AM05 predicts that tetragonal CdGaNi4Ti2 in P4/mmm, #123 has a D(E) averaged from about 0.2 eV below to about 0.2 eV above EF of 0.995 states/eV per atom.

HSE06 predicts that rhombohedral Mg2Pb5Se2Te5 in R3m, #160 (+1% equibiaxial strain in (0001)) has a calculated smallest direct gap of 0.971 eV, an energy difference ΔE with respect to the unstrained lattice of 1.330 meV/atom and an average in-plane stress (tensile positive) of 0.703 GPa.

r2SCAN+SOC predicts that orthorhombic La4PtS2Se in Imma, #74 (ordered, space group Imma, 62% unlike pairs) has a calculated VBM–CBM gap of 0.00 eV.

GGA-PBEsol gives orthorhombic O4PtSr2 in Cmmm, #65 a directional harmonic mean hole mass ⟨1/mh*⟩⁻¹ of 1.407 m0, a GH of 44.14 GPa, a modulus of elasticity (Hill average) of 115.2 GPa, a νH of 0.304 and a longitudinal sound velocity vl (polycrystalline) of 5.034 km/s.

r²SCAN gives rhombohedral AgCu2In4 in R-3m, #166 a c33 of 123.7 GPa, a c44 of 31.74 GPa, a νH of 0.334, a longitudinal sound velocity vl (polycrystalline) of 3.657 km/s, a vt (polycrystal) of 1.827 km/s and a Debye temperature from elastic constants of 222.1 K.

vdW-DF-C09 predicts that orthorhombic Li2PdS2 in Cmc21, #36 has a directional harmonic mean hole mass ⟨1/mh*⟩⁻¹ of 0.870 m0.

PET-MAD-S 1.6 (machine-learned potential) gives tetragonal At2Zn in I-42d, #122 (remark: doubtful: it relaxed to a cell whose proportions differ from the given one's by over 8%) a mean atomic volume of 39.6 Å³ per atom.

PET-OMat-S (machine-learned potential) predicts that tetragonal CuGaPd2 in P4/mmm, #123 (-1.6% equibiaxial strain in (001)) has a lowest zone-center optical phonon frequency (negative if imaginary) of 111.3 1/cm.